formula; functional; E − E_start [eV]
Si: silicon with 2 Sb added and 1 Si removed, in charge state +1, structure 3c2259; PBEsol; 0.16